compound, space group, theory, result
CoPdScSn, F-43m, r2SCAN, imaginary part of the interband dielectric function at 0.5 eV 23; imaginary part of the interband dielectric function at 0.75 eV 18; imaginary part of the interband dielectric function at 1 eV 46; imaginary part of the interband dielectric function at 1.25 eV 30; imaginary part of the interband dielectric function at 1.5 eV 20; imaginary part of the interband dielectric function at 2 eV 15
Ge4InLa2Rh3, P-4m2, r2SCAN, ρλ figure of merit along the worst transport axis 32.6 ×10⁻¹⁶ Ω m²